PBEsol gives Nb_Sc in tetragonal Sc2RuPd [P4/mmm, #123] (substitution level 1/16) a density of states within about 0.4 eV of the Fermi energy of 0.447 states/eV per atom. PBEsol gives monoclinic Sr2YScAg2S2Se4 [C2/m, #12] a bulk modulus B0 of 57 GPa. r²SCAN predicts that Ga2Al6N6AsP [Cm] has a formation energy of -0.95 eV/atom. r²SCAN-L gives monoclinic SnPb5SeTe3S2 [Pm, #6] (remark: doubtful: it includes the strain energy of another functional's geometry) a formation energy of -0.52 eV/atom.